DFT results

| formula | space group | theory | result |
|---|---|---|---|
| C<sub>2</sub>F<sub>4</sub> (tetrafluoroethylene) | P2<sub>1</sub>/c | HSE06 hybrid DFT | computed band gap 6.4 eV |
| Zn2Pt3O8 | P4332 | HSE06 hybrid DFT | computed band gap 2.5 eV |
| (01-15)-oriented RhPt surface | R-3m | r2SCAN meta-GGA | vacuum work function 5.0 eV |
| FePdAs | P2<sub>1</sub>/m | r2SCAN meta-GGA | volume per atom 15 Å3/atom |